First-principles data

Li₂GaAlSe₄ (I4̄2m) | PET-OMAD-S+D3(BJ) (machine-learned potential) | mean atomic volume: 22 Å³ per atom
InAl₂BAs₄ (P3m1), fixed InAl₂BP₄ cell | HISS | calculated direct gap Eg,dir: 0.537 eV